DFT results

crystal	case	method	remark	result
oxygen-deficient ferroelectric o-phase Hf₀.₂₅Zr₀.₇₅O₂ (Pca2_1), uncompensated, O-site vacancy fraction 6.25%	relaxed lattice parameters and positions (zero stress), one Zr₂₄Hf₈O₆₀ SQS, no configurational averaging	HSE	not checked against measurements	B_H 199 GPa; isotropic aggregate shear modulus, (G_V + G_R)/2 105 GPa
Al(acetylacetonato)(CH₃)₂ on a (111)-oriented Mo substrate	acac: acetylacetonate	optB88-vdW//rev-vdW-DF2	the same calculation in rev-vdW-DF2 missed its lab check	ΔE_ads (negative for stable adsorption) -2.96 eV; reaction energy to form it from solid aluminum and gaseous CH₄, H₂O and H₂ 1.35 eV